low quartz (SiO₂), (Ge_{Si}–Ga_{Si}) defect complex, charge -1 / r²SCAN (remark: such values missed their lab check) / initial-state shift in O 1s core-electron binding energy (ΔCEBE) from its perfect-crystal value, for a single atom 0.8 Å from the defect center -1.47 eV / initial-state shift in O 1s core-electron binding energy (ΔCEBE) from its perfect-crystal value, for a single atom 2.3 Å from the defect center -0.73 eV / initial-state shift in O 1s core-electron binding energy (ΔCEBE) from its perfect-crystal value, for a single atom 2.4 Å from the defect center -1.82 eV / initial-state shift in O 1s core-electron binding energy (ΔCEBE) from its perfect-crystal value, for a single atom 2.7 Å from the defect center -1.87 eV / initial-state shift in O 1s core-electron binding energy (ΔCEBE) from its perfect-crystal value, for a single atom 2.8 Å from the defect center -0.73 eV / initial-state ΔE_B(O 1s), defective minus perfect crystal, for a single atom 3.0 Å from the defect centre (lower signed value of 2 site types there) -1.84 eV
α-Al₂O₃, (N_{O}–C_{Al}) defect complex, charge 0 / r²SCAN (remark: such values missed their lab check) / O 1s binding-energy shift from the defect-free crystal in the initial-state approximation (average of 2 atoms 1.8 Å from the defect center) 1.98 eV / O 1s binding-energy shift from the defect-free crystal in the initial-state approximation (average of 2 atoms 2.6 Å from the defect center) 0.07 eV / initial-state ΔE_B(O 1s), defective minus perfect crystal, for a single atom 2.7 Å from the defect centre (lower signed value of 2 site types there) -1.35 eV / initial-state ΔE_B(O 1s) w.r.t. perfect crystal (one atom at r = 2.7 Å from defect center, higher-valued of 2 site types at this r) -1.27 eV / initial-state shift in O 1s core-electron binding energy (ΔCEBE) from its perfect-crystal value, for a single atom 2.8 Å from the defect center 0.01 eV / initial-state shift in O 1s core-electron binding energy (ΔCEBE) from its perfect-crystal value, for a single atom 2.9 Å from the defect center 0.14 eV
beta-Ga₂O₃ (space group C2/m, monoclinic), Gaᵢ defect, charge +1 / r²SCAN (remark: such values missed their lab check) / initial-state shift in O 1s core-electron binding energy (ΔCEBE) from its perfect-crystal value, for a single atom 4.7 Å from the defect center 0.74 eV
baddeleyite (ZrO₂), Li_{Zr} defect, charge -3 / r²SCAN (remark: such values missed their lab check) / O 1s binding-energy shift from the defect-free crystal in the initial-state approximation (average of 2 atoms 2.0 Å from the defect center) -1.10 eV / initial-state shift in O 1s core-electron binding energy (ΔCEBE) from its perfect-crystal value, for a single atom 2.1 Å from the defect center -0.99 eV / initial-state shift in O 1s core-electron binding energy (ΔCEBE) from its perfect-crystal value, for a single atom 2.4 Å from the defect center -1.02 eV / initial-state ΔE_B(O 1s), defective minus perfect crystal, for a single atom 2.5 Å from the defect centre (lower signed value of 2 site types there) -1.09 eV / initial-state ΔE_B(O 1s) w.r.t. perfect crystal (one atom at r = 2.5 Å from defect center, higher-valued of 2 site types at this r) -0.86 eV / initial-state shift in O 1s core-electron binding energy (ΔCEBE) from its perfect-crystal value, for a single atom 2.6 Å from the defect center -1.05 eV